{"compound": "Mg2MnWO6", "space_group": "R3", "method": "r2SCAN+U", "ρ_calc [g/cm^3]": 5.87, "energy above the convex hull of competing phases [meV per atom]": 20}
{"compound": "Rb3Co2O5", "space_group": "P1", "method": "r2SCAN+U", "formation enthalpy [eV atom⁻¹]": -1.35}
{"compound": "FrCu2VS4", "space_group": "Ama2", "method": "r2SCAN+rVV10", "V/N [Å³/atom]": 23.9}
{"compound": "GaGe2", "space_group": "I41/amd", "method": "DFT (r2SCAN)", "ρ_calc [g/cm^3]": 5.15, "energy above the convex hull of competing phases [meV per atom]": 81, "energy of cohesion [eV atom⁻¹]": 3.44, "electronic density of states at the Fermi level N(EF) [per eV per atom]": 0.29}